NbTiW4CN5 [Pm]
functional: r²SCAN
formation energy from the elements: -0.8 eV per atom

Rb$_{3}$RhH$_{6}$ [Fm-3m]
functional: r²SCAN
formation energy from the elements: -0.4 eV per atom

Sc$_{4}$As$_{3}$P [Pm-3m]
functional: TM
formation energy from the elements: -1.5 eV per atom

Pb2Ge3C [Cm]
functional: PBEsol
formation energy from the elements: 0.6 eV per atom